Simulation summary

* shorted metal-ferroelectric-metal structure of Pca2_1 Hf<sub>0.5</sub>Zr<sub>0.5</sub>O<sub>2</sub>(001) with Re(0001) as top and bottom electrodes, thickness: 8 cation planes, alloy: ordered, electrodes: hcp Re strained to the film, model: abrupt single-domain, P reference: cubic fluorite: r2SCAN+rVV10 (remark: not checked against measurements) lower principal strain of the electrode to fit the film (positive if tensile) -4.8 %, higher principal strain of the electrode to fit the film (positive if tensile) 5.5 %
* the gas-phase ion-pair formation e⁻ + CF3CHO → CF3CO⁺ + H⁻ + e⁻, parent molecule: trifluoroacetaldehyde: B2GP-PLYP-D3(BJ)//ωB97X-D3(BJ) (remark: not checked against measurements) thermochemical threshold energy at 0 K 11.91 eV
* diamond (C), N<sub>C</sub>, charge 0, C3v symmetry, atom: the defect's N, with 3 C as neighbours: DFT (r2SCAN) on-site force constant (stiffest axis, with all other atoms held) 46.3 eV/Å², on-site force constant (middle axis, with all other atoms held) 44.8 eV/Å², on-site force constant (softest axis, with all other atoms held) 28.9 eV/Å²
* Si<sub>42</sub>C<sub>10</sub>O<sub>64</sub> model of amorphous silicon oxycarbide containing 9 at.% carbon and no hydrogen, one HF molecule, at one supercell's bottleneck, ringed by 13 Si, 1 C and 12 O atoms and centred 2.87 Å from the nearest atom of the empty host, with a closest H–O contact of 2.29 Å: r2SCAN on r2SCAN+rVV10 geometries (remark: not checked against measurements; the glass is a bond-switching model; for the intact gas, which may also react with the glass; a lower path may be missing) barrier to permeation (highest point of the easiest path through the glass, relative to the free gas) -0.15 eV, barrier to diffusion (highest point of the easiest path through the glass, relative to the lowest site) 0.26 eV
* α-Si<sub>3</sub>N<sub>4</sub>, Au<sub>Si</sub>, at the 6c position, 4 × N at ⟨d⟩ = 1.74 Å: hybrid DFT (HSE06) (remark: spin-orbit coupling matters here, and is left out; less sure for a partly filled d or f shell; the host's gap may be too narrow) transition level above valence band (-2/-3) 3.57 eV, transition level below conduction band (-2/-3) 2.56 eV
* amorphous InGaZnO<sub>4</sub> cooled from the melt at 3 K/ps, Zn atom (bonded to 4 O; 3.66 Å from the defect) at interstitial H (charge +1; as a hydroxyl; nearest metals Ga at 2.3 Å, Zn at 2.4 Å, Zn at 2.5 Å, Ga at 2.6 Å and Zn at 3.2 Å): LAK on r2SCAN geometries (remark: such values missed their lab check; a learned potential made the glass) quadrupole coupling C_Q of ⁶⁷Zn -16.9 MHz
* second transition state in the aqueous cleavage of the Si-N bond of Si(OSiH3)2(OH)-NHSiH3 (a cluster model of silicon oxynitride) by HF with H3O⁺, 3 further explicit waters, etchant at 1 mol/L, its parts already together, associative path; at this point: Si-N breaks: B3LYP-D4/C-PCM Si-N distance (bond to the leaving group) 2.514 Å, magnitude of the imaginary frequency 150 cm-1
* amorphous TiO2, reaction Ti-O + H2 → Ti-H + H-O of one molecule with one Ti-O bond, at one 1.87 Å bond picked for a low transition state, with the attacked Ti bonded to 5 O, and the leaving O to 3 Ti at angles of 101° and 124° to the bond, in the product: r2SCAN+rVV10 (remark: a learned potential made the glass; other bonds change too; reducing the cations instead may be far more favourable; the attacked bond doesn't fully break) distance from the attacked Ti to the leaving O 2.09 Å, distance from the attacked Ti to the molecule's attacking H 1.93 Å, distance from the molecule's attacking H to the transferred H 2.12 Å, distance from the leaving O to the transferred H 1.00 Å